compound; space group; method; result
YNiGe; Pnma, no. 62; DFT (r2SCAN); "elastic constant C44 80.8 GPa; elastic constant C55 67.3 GPa; elastic constant C66 60.4 GPa"
PtCuAu₃; C2/c, no. 15; DFT (r2SCAN); "bare plasma frequency ωpl 6.48 eV; root-mean-square Fermi velocity 9.18 ×10⁵ m/s; ρ0λ product 11.0 ×10⁻¹⁶ Ω m²; smallest intraband plasma frequency 6.27 eV; maximum plasma frequency 6.88 eV; ρλ product along the best axis 9.69 ×10⁻¹⁶ Ω m²"